- Rh2CoAl [Fm-3m], (110) surface, 4.2 Å film: HSE06 hybrid DFT workfunction 4.70 eV